Computed values

Compound; Space group; Case; Functional; Remark; Result; experiment
InGaO3; No. 8; -; DFT-PBEsol; doubtful; directional harmonic mean hole mass ⟨1/mh*⟩⁻¹ 3.106 m_0; -
Ge3Si; No. 115; -0.75% uniaxial strain along [100]; Tersoff (force field); without LO-TO splitting; highest phonon wavenumber at q = 0 (without LO–TO splitting) 435 cm⁻¹; -
AgCuBr2; No. 160; +0.75% uniaxial strain along [0001]; revPBE; -; theoretical band gap 0.7 eV; -
In4AlP5; No. 44; at 2 GPa; GLLB-SC; -; conduction-band effective mass 0.12 m_0; -
SrCaZn4Bi4; No. 10; -; DFT-PBEsol; doubtful; electronic density of states near the Fermi level (within about 0.2 eV) 0.064 states/eV per atom; -
Ba2ZrSnO6; No. 225; -; DFT-r2SCAN; -; enthalpy of formation -3.1 eV per atom; -
SnHgSeTe; No. 25; -; SCAN; -; "electronic density of states near the Fermi level (within about 0.2 eV) 0.208 states/eV per atom; Fermi velocity averaged over the Fermi surface 7.209 10⁵ m/s"; -
zinc blende aluminum monophosphide; -; -; GW (G₀W₀@PBE); -; theoretical direct gap Eg,dir 4.141 eV; smallest direct gap = 3.6 eV (298 K)
SnSi3C4; No. 215; +1% biaxial strain in the (111) plane, other dimensions held; GFN1-xTB (tight binding); doubtful; directional harmonic mean hole mass ⟨1/mh*⟩⁻¹ 1.093 m_0; -
lanthanum aluminium oxide; No. 156; -; DFT-PBEsol; doubtful: the cell is unstable against strain in DFT; "elastic stiffness coefficient c11 149.5 GPa; elastic stiffness coefficient c12 160.5 GPa; elastic stiffness coefficient c13 67.94 GPa; elastic stiffness coefficient c33 89.90 GPa; elastic stiffness coefficient c44 30.13 GPa"; -
Mg2Zn2Se3Te; No. 156; -; PET-MAD-S 1.6 (machine-learned potential); -; "isotropic shear modulus μ (Hill approximation) 20.27 GPa; polycrystalline Young's modulus (Hill) 53.33 GPa; elastic stiffness coefficient c11 76.31 GPa; elastic stiffness coefficient c12 34.47 GPa; elastic stiffness coefficient c13 29.30 GPa; elastic stiffness coefficient c33 96.30 GPa"; -
LiRh; P-6m2; -1% biaxial strain in the (0001) plane; DFT-PBEsol; -; "electronic density of states near the Fermi level (within about 0.2 eV) 0.728 states/eV per atom; Fermi velocity averaged over the Fermi surface 4.520 10⁵ m/s; E_strained − E_unstrained 3.696 meV atom⁻¹; mean in-plane normal stress in the tension-positive convention -4.510 GPa"; -
NiAs-type scandium monotelluride; -; +1% biaxial strain in the (0001) plane; DFT-PBEsol; -; "electronic density of states near the Fermi level (within about 0.2 eV) 0.752 states/eV per atom; E_strained − E_unstrained 1.028 meV atom⁻¹; mean in-plane normal stress in the tension-positive convention 0.619 GPa"; -
VN; P63/mmc; -3% biaxial strain in the (0001) plane; DFT-r2SCAN; -; theoretical band gap 0.0 eV; unstrained VN (NaCl type, Fm-3m): band gap = 0 eV (a metal, no gap)
HfWO5; No. 31; -; PET-MAD-S 1.6 (machine-learned potential); without LO-TO splitting; highest phonon wavenumber at q = 0 (without LO–TO splitting) 985 cm⁻¹; -
GeSiO4; No. 164; -; DFT-r2SCAN; -; conduction-band effective mass 0.50 m_0; -